Computed values

Task: estimate the r2SCAN meta-GGA result for the (101) surface of HfIrAl5 [P4/mmm].
Answer: vacuum work function 4.00 eV

Task: estimate the r2SCAN meta-GGA result for Ca3Al4Si6 [No. 164].
Answer: B_0 65 GPa

Q: What does HSE06+D3 give for (CH3NH3)2ZnBr4 [No. 64]?
A: The net magnetic moment μ is 0.00 μ_B/atom.

Task: estimate the r2SCAN's harmonic phonons result for 2H-YCuO2.
Answer: zero-point renormalization of the band gap at fixed lattice parameters (r2SCAN phonons) -300 meV and electron–phonon band gap shift at room temperature from r2SCAN phonons, excluding thermal expansion -430 meV